At the ωB97M-V//ωB97X-D3(BJ) level, the Ni(CO)2(NH3)⁺ + CO + 2e⁻ channel in electron ionization of gas-phase Ni(CO)3(NH3) (remark: not checked against measurements; far from the other functionals; the double hybrid and the other functionals disagree) shows a thermochemical threshold energy at 0 K of 7.26 eV.

At the B2GP-PLYP-D3(BJ)//ωB97X-D3(BJ) level, the gas-phase dissociative ionization e⁻ + NbO(OMe)2 → Nb(OMe)2 + O⁺ + 2 e⁻ (remark: not checked against measurements) shows a thermochemical threshold energy at 0 K of 21.00 eV.

At the r2SCAN-D4//ωB97X-D3(BJ) level, the gas-phase dissociative electron attachment e⁻ + Mo(NtBu)2(NH2)2 → Mo(NtBu)2(NH2) + NH2⁻ (remark: not checked against measurements) shows a thermochemical threshold energy at 0 K of 3.01 eV.

According to B2GP-PLYP-D3(BJ)//ωB97X-D3(BJ), the gas-phase dissociative ionization e⁻ + Te(NHMe)2 → Te(NHMe)⁺ + NHMe + 2 e⁻ (remark: not checked against measurements; a ground state's spin is unsure) has a thermochemical threshold energy at 0 K of 9.72 eV.

At the CCSD(T)//ωB97X-D3(BJ) level, the EI fragmentation CuCl(NH2) + e⁻ → [NH2]⁺ + CuCl + 2e⁻ (gas phase) (remark: not checked against measurements) shows a thermochemical threshold energy at 0 K of 13.43 eV.

At the r2SCAN-D4//ωB97X-D3(BJ) level, the gas-phase ion-pair formation e⁻ + RuCl2(CO) → RuCl2⁻ + CO⁺ + e⁻ (remark: not checked against measurements) shows a thermochemical threshold energy at 0 K of 13.07 eV.

According to PBE0-D3(BJ)//ωB97X-D3(BJ), fragmentation of a free Cu(PF3) molecule into Cu⁺ + PF3⁻ by inelastic electron scattering (remark: not checked against measurements) has a thermochemical threshold energy at 0 K of 8.53 eV.

At the CCSD(T)//ωB97X-D3(BJ) level, the gas-phase ion-pair formation e⁻ + SiCl(OMe) → Si(OMe)⁺ + Cl⁻ + e⁻ (remark: not checked against measurements) shows a thermochemical threshold energy at 0 K of 7.30 eV.

At the B2GP-PLYP-D3(BJ)//ωB97X-D3(BJ) level, the gas-phase dissociative ionization e⁻ + InMe2(tBu) → InMe2 + tBu⁺ + 2 e⁻ (remark: not checked against measurements) shows a thermochemical threshold energy at 0 K of 8.91 eV.

At the ωB97M-V//ωB97X-D3(BJ) level, the gas-phase dissociative electron attachment e⁻ + SiH2Ph → SiHPh⁻ + H (remark: not checked against measurements) shows a thermochemical threshold energy at 0 K of 1.66 eV.

At the B2GP-PLYP-D3(BJ)//ωB97X-D3(BJ) level, the gas-phase dissociative ionization e⁻ + W(NtBu)2(NMe2)2 → W(NtBu)2(NMe2)⁺ + NMe2 + 2 e⁻ (remark: not checked against measurements) shows a thermochemical threshold energy at 0 K of 10.07 eV.

According to r2SCAN-D4//ωB97X-D3(BJ), the gas-phase ion-pair formation e⁻ + SnF4(NCMe) → SnF3(NCMe)⁺ + F⁻ + e⁻ (NCMe: acetonitrile) (remark: not checked against measurements) has a thermochemical threshold energy at 0 K of 8.86 eV.